HSE06 run on Al₃Zn (C2/m) (remark: doubtful: it includes the strain energy of another functional's geometry) finished: formation energy = 0.03 eV per atom
vdW-DF-C09 run on Al₅C₆Nb₁₂Si (P-62m) (remark: doubtful: it includes the strain energy of another functional's geometry) finished: formation energy = -0.59 eV per atom
r2SCAN+D3(BJ) run on Au₃O₆Tl (C2/m) finished: formation energy = -0.37 eV per atom
r2SCAN run on Br₂Cs (I4/mmm) finished: formation energy = -1.52 eV per atom
LDA run on HgPb₂S₅Sn₂ (Cm) (remark: doubtful: it includes the strain energy of another functional's geometry) finished: formation energy = -0.52 eV per atom
r2SCAN run on Ca6PdSb2 (P-62m) finished: formation energy = -0.83 eV per atom
PBEsol run on AgFeO₄ (I4₁/a) finished: formation energy = -0.60 eV per atom
r2SCAN run on RhAsP (P21/c) finished: formation energy = -0.68 eV per atom
HSE06 run on In₂Mg (C2/c) (remark: doubtful: it includes the strain energy of another functional's geometry) finished: formation energy = -0.08 eV per atom
r2SCAN run on Ag₂Au₆Zn₃ (C2/m) finished: formation energy = -0.14 eV per atom
r2SCAN run on Fe₃Ni₂Pd₄ (C2/m) finished: formation energy = -0.10 eV per atom
r2SCAN run on In₃S₄Se₂Y₃ (P1) finished: formation energy = -1.59 eV per atom
r2SCAN run on Ca₂Cl₂CuO₂ (I4/mmm) finished: formation energy = -2.33 eV per atom
SOGGA11 run on Ag₂Co₂CuRu (C2/m) (remark: doubtful: it includes the strain energy of another functional's geometry) finished: formation energy = 0.40 eV per atom
PET-OMat-S (machine-learned potential) run on CuFe₈MnNi₂Pd₄ (I4/mmm) finished: formation energy = 0.02 eV per atom
HSE06 run on Al₂AsB₂P₃ (P3m1) finished: formation energy = -0.23 eV per atom
WC run on Cd₃S₂Se (C2/c) (remark: doubtful: it includes the strain energy of another functional's geometry) finished: formation energy = -0.52 eV per atom
r2SCAN+SOC run on BeCd₃HgSTe₄ (Pm) (remark: doubtful: it includes the strain energy of another functional's geometry) finished: formation energy = -0.45 eV per atom
r2SCAN run on Br₃FrRb₂ (P-3m1) finished: formation energy = -2.06 eV per atom
LDA run on orthorhombic CoSe₂ (Pnnm) (remark: doubtful: it includes the strain energy of another functional's geometry) finished: formation energy = -0.41 eV per atom; vs experiment: CoSe2 (phase not stated): formation enthalpy = -118.4 kJ/mol (298.15 K, direct synthesis calorimetry)
MACE-MPA-0+D3(BJ) (machine-learned potential) run on HfSHBr (R3m) finished: formation energy = -1.41 eV per atom
r2SCAN+SOC run on Se₂Te₂TiZr (P2/m) (remark: doubtful: it includes the strain energy of another functional's geometry) finished: formation energy = -1.17 eV per atom
SCAN run on PdPtSi₄V₆ (Pm) (remark: doubtful: it includes the strain energy of another functional's geometry) finished: formation energy = -0.49 eV per atom
r2SCAN run on Ga4Al2P3As3 (P-4m2) finished: formation energy = -0.55 eV per atom